Simulation summary

GaN: the GaN(10−10) surface with 1 Mg and 1 O added, structure 60d152 was studied in PBEsol, where its energy referenced to the starting point equals -1.36 eV.
Within DFT-r2SCAN, In2O3: In2O3 with 1 N and 2 Sn added, and 2 In removed, in charge state +1, structure 574de1 is found to have an energy referenced to the starting point of -0.47 eV.
Within PBEsol, Si: silicon with 1 As added and 2 Si removed, structure 53f05a is found to have an energy referenced to the starting point of -0.74 eV.
Within PBEsol, SiC: 4H-SiC with 3 H added and 1 Si removed, in charge state +1, structure a1087f is found to have an energy referenced to the starting point of -2.41 eV.
HfO2: monoclinic HfO2 with 1 Ti added, and 1 Hf and 1 O removed, structure ce7bfa was studied in PBEsol, where its energy referenced to the starting point equals -0.30 eV.
Within PBEsol, InP: InP with 1 P, 1 Si, 1 Zn and 1 H added, and 2 In removed, structure 5e5d19 is found to have an energy referenced to the starting point of -2.75 eV.
Within PBEsol, SiO2: α-quartz with 1 B, 1 Na and 1 H added, and 1 O removed, in charge state +2, structure ed6fe6 is found to have an energy referenced to the starting point of 0.14 eV.
Within PBEsol, Al2O3: α-Al2O3 with 1 Hf and 1 Mg added, and 3 Al removed, in charge state −1, structure 9d2044 is found to have an energy referenced to the starting point of 1.28 eV.
GaAs: the GaAs(110) surface with 1 O, 1 S and 2 H added, structure 5e930b was studied in PBEsol, where its energy referenced to the starting point equals -0.08 eV.
AlN: AlN with 3 H added, in charge state +1, structure df8b93 was studied in PBEsol, where its energy referenced to the starting point equals 0.45 eV.
MgO: MgO with 2 B and 1 C added, and 1 Mg removed, in charge state −2, structure 808c6f was studied in PBEsol, where its energy referenced to the starting point equals -0.19 eV.